Within DFT-r2SCAN, LaScO2S [P4mm] is found to have an electron effective mass of 1.00 m₀.

monoclinic Au3Cl8Rb3 [C2/c, monoclinic] was studied in r2SCAN+rVV10, where its electron effective mass equals 0.67 m₀.

orthorhombic Br3FeTl [Pnma, orthorhombic] was studied in r2SCAN+U+rVV10, where its electron effective mass equals 1.80 m₀.

Within DFT-r2SCAN, trigonal NO2Tl [P3121, trigonal] is found to have an electron effective mass of 1.20 m₀.

orthorhombic CoCs2Pd2Se4 [Fmmm, orthorhombic] was studied in r2SCAN+rVV10, where its electron effective mass equals 1.20 m₀.

Within r2SCAN+rVV10, monoclinic PaSe4Tb [C2/m, monoclinic] is found to have an electron effective mass of 5.90 m₀.

Within r2SCAN+rVV10, monoclinic C17H14AgClN2O5 [P21/m, monoclinic] is found to have an electron effective mass of 1.00 m₀.

Within DFT-r2SCAN, orthorhombic F8Rb2Te [Imm2, orthorhombic] is found to have an electron effective mass of 1.40 m₀.

Within r2SCAN+rVV10, monoclinic C4H8CaO10P2 [P2/c, monoclinic] is found to have an electron effective mass of 20.00 m₀.

Within DFT-r2SCAN, tetragonal Ce5NaS8 [I-4, tetragonal] is found to have an electron effective mass of 19.00 m₀.

trigonal Ba6ClH2N3 [P-3m1, trigonal] was studied in r2SCAN+rVV10, where its electron effective mass equals 0.80 m₀.

Within DFT-r2SCAN, orthorhombic CuErPbS3 [Cmcm, orthorhombic] is found to have an electron effective mass of 0.63 m₀.

monoclinic Br6Cs3KTl2 [C2/m, monoclinic] was studied in r2SCAN+rVV10, where its electron effective mass equals 0.63 m₀.

Aurivillius-phase Bi4O15SrTi4 [Cmc21, orthorhombic] was studied in DFT-r2SCAN, where its electron effective mass equals 1.90 m₀.

Within DFT-r2SCAN, monoclinic Gd2O11Te4 [C2/c, monoclinic] is found to have an electron effective mass of 2.40 m₀.

AcBrClF [R3m] was studied in r2SCAN+rVV10, where its electron effective mass equals 0.83 m₀.